DFT results

1. SnTi3C (Pm-3m): rSCAN DOS within ~0.2 eV of E_F 1.101 states/eV per atom